- gaseous SiCl3(dmae), name: trichloro(2-dimethylaminoethoxy)silane: binary-encounter-Bethe (BEB) theory on G0W0 levels//ωB97X-D3(BJ) (remark: this method missed its lab check) σ_max (total electron-impact ionization) 28.1 Å²
- gaseous NiH(dmamp), name: (1-dimethylamino-2-methyl-2-propoxo)hydridonickel: binary-encounter-Bethe (BEB) theory on G0W0 levels//ωB97X-D3(BJ) (remark: not checked against measurements) σ_max (total electron-impact ionization) 24.2 Å², electron energy at the ionization cross section maximum 86 eV
- gaseous NbCl4(OSiMe3), name: tetrachloro(trimethylsiloxo)niobium: binary-encounter-Bethe (BEB) theory on Hartree-Fock orbitals with an ωB97M-V threshold (remark: not checked against measurements) σ_max (total electron-impact ionization) 27.6 Å², electron energy at the ionization cross section maximum 75 eV
- gaseous GaH(OiPr), name: hydrido(isopropoxo)gallium: binary-encounter-Bethe (BEB) theory on Hartree-Fock orbitals with an ωB97M-V threshold (remark: this method missed its lab check) σ_max (total electron-impact ionization) 12.7 Å²